Computed values

Formula; Space group; Case; experimental value; Theory; Remark; Result
BaK4Rb; No. 164; -; -; revTPSS; -; net magnetization 0.00 μB/atom
Nb8Li7O24; No. 1; -; -; DFT-r2SCAN; -; volume 10.9 Å3/atom
BeCl2; P-4m2; -; -; r2SCAN+rVV10; -; "shear modulus of elasticity 17 GPa; Young's modulus (Y) 42 GPa"
HgZn2Te3; Cmc21; (010) surface; -; DFT-r2SCAN; -; surface energy σ 0.22 J m-2
VS; No. 194; -; -; DFT-HSE06; with a line 96% as strong at 280 cm⁻¹; position of the strongest IR peak (HSE06) 350 cm⁻¹
Pt2Ga2Al; P-3m1; -; -; DFT-r2SCAN; -; "degree of current spin polarization (negative when minority-spin dominated) 0.00 %; ωp,min over all directions 4.72 eV; intraband plasma frequency maximised over crystal directions 5.98 eV; ρλ product 16.6 10⁻¹⁶ Ω m²; ρ × λ (best axis) 14.5 10⁻¹⁶ Ω m²; ρ0λ along the worst transport axis 23.4 10⁻¹⁶ Ω m²"
Al2TlRbO4; No. 61; -; -; DFT-r2SCAN; -; compression modulus 79 GPa
RhPS; No. 146; -; -; DFT-HSE06; -; "theoretical Eg (direct) 2.53 eV; theoretical band gap with SOC 2.27 eV"
AlZn2CuTe4; No. 82; temperature: 300; -; Boltzmann equation in r2SCAN+rVV10; -; "average κ_lat (r2SCAN+vdW, 300 K) 12.6 W m-1 K-1; lattice contribution to the thermal conductivity along the least conducting axis at 300 K, calculated by solving the BTE with the r²SCAN functional 12.09 W m-1 K-1; max/min LTC anisotropy at 300 K (DFT-r2SCAN + BTE) 1.06; average phonon broadening relative to mode frequency at 300 K from the BTE with the r2SCAN functional 0.92 %; fractional contribution of intermode tunnelling to κph at T = 300 K from the phonon Boltzmann equation in r2SCAN 0.73 %"
InTbF4; No. 8; -; -; DFT-HSE06; 4f levels left out; theoretical bandgap 2.93 eV
TiZr3Pb4O12; No. 6; -; PbZr0.75Ti0.25O3 (alloy): static permittivity 380 (ceramic, doped with 1 mol% Nb2O5); r2SCANh; -; static dielectric constant κ 62.1
YGeTe3; Cmc21; temperature: 900, bands: hse06, carriers: holes, doping: 19; -; strained cells' levels (r2SCAN, without spin-orbit coupling); -; deformation potential E_def of the valence band 2.4 eV
Sc4O4Se3; No. 38; -; -; DFT-HSE06; -; theoretical bandgap 1.34 eV
ZnAg2I4; No. 82; -; -; r2SCAN+rVV10; -; formation energy -0.44 eV/atom
Bi2MnTiO6; P1; -; -; r2SCAN+U; -; D_calc 7.03 g/cm3
Be4GeSiSe4; R3m; -; -; DFT-r2SCAN; -; "shear modulus of elasticity 55 GPa; Young's modulus (Y) 134 GPa"
Hg3CdO4; P-43m; -; -; DFT-r2SCAN; -; formation energy -0.44 eV/atom
Si4B3O11N; No. 174; -; -; DFT-r2SCAN; -; "D_calc 2.37 g/cm3; energy above the lowest-energy combination of other phases 72 meV/atom; cohesion energy 6.51 eV/atom"
Na3PO4; Pmn21; -; -; DFT-PBEsol; -; "maximum longitudinal piezoelectric stress coefficient 0.58 C m⁻²; d33,max 11.6 pC/N; maximum longitudinal piezoelectric voltage coefficient 212.8 mV m/N; maximum shear-mode piezoelectric charge coefficient 17.1 pC/N; piezoelectric d coefficient for hydrostatic loading 0.2 pC/N; max. k_t² 8.1 %"
Pd9FeO10; No. 10; -; -; r2SCAN+U; the magnetic order is undecided; net magnetization 0.20 μB/atom
IrSr2; No. 225; (211)-oriented surface; -; DFT-r2SCAN; -; surface energy σ 0.47 J m-2
As3Cl7; No. 2; -; -; DFT-HSE06; -; theoretical Eg (direct) 2.68 eV
InCsSb4; No. 5; (001)-oriented surface; -; r2SCAN+rVV10; may be polar; surface energy σ 0.45 J m-2
Pd3Sr2O8; No. 166; -; -; DFT-HSE06; -; formation energy -1.18 eV/atom
Ga2HgSe2; No. 164; -; -; HSE06+D3; -; theoretical bandgap 0.23 eV
SrCaO4; No. 12; -; -; HSE06, on the structure from r2SCAN, of the electrons alone, at long wavelengths; -; "birefringence at the HSE06 level 0.087; n_HSE06 1.736"
MgGa2SiAs4; P2221; (001) surface; -; r2SCAN+rVV10; -; surface energy σ 0.97 J m-2
Ti5HfO6; No. 189; -; -; DFT-r2SCAN; -; electrical resistivity of a square nanowire 8 nm wide at 300 K (r2SCAN) 78.2 micro-ohm cm
AlInCu2Se4; No. 82; temperature: 300; -; DFT-HSE06; -; lattice thermal conductivity along the c axis at 300 K (BTE, HSE06) 5.13 W m-1 K-1
SnCdRu4Ta2; No. 123; -; -; DFT-HSE06; -; theoretical Eg (direct) 0.32 eV
Al3MgCaSrSi3P; No. 6; -; -; DFT-r2SCAN; -; volume 22.1 Å3/atom
CsMnGaF7; C2; -; -; r2SCAN+U; -; volume 14.9 Å3/atom